Computed values

| formula | space group | case | theory | bulk modulus [GPa] |
|---|---|---|---|---|
| WAsS<sub>5</sub> | C2/c | - | MACE-MPA-0 (machine-learned potential) | 29 |
| Ag<sub>3</sub>PtSc<sub>4</sub> | P4/mmm | - | PBEsol | 104 |
| TiCoN<sub>2</sub> | P3m1 | - | PET-OMat-S (machine-learned potential) | 222 |
| PbCu<sub>2</sub>Hf<sub>2</sub>SiAs<sub>2</sub> | P-4m2 | using the Hf<sub>2</sub>Cu<sub>2</sub>GeSiAs<sub>2</sub> cell parameters | PBEsol | 174 |